First-principles data

Compound & System & Functional & Average Mo–O(ligand) bond length [angstrom] & Mo–oxo bond length (avg.) [angstrom] & Mean Mo–OH bond distance [angstrom] & Average Mo–Ow bond distance [angstrom] & Number of hydrogen bonds accepted from the solute by outer-shell water molecules & Number of H-bonds accepted by the solute from the outer waters \\
\hline
uncharged aqueous species [MoO(H₃SiO₄)(OH)₂(H₂O)₂] & octahedral, doublet, ligand bound by 1 O, protonated at O ×3; ligand, in any protonation state: silicate & B3LYP-D4/C-PCM with 12 explicit outer waters & 1.988 & 1.684 & 1.965 & 2.362 & 7 & 6 \\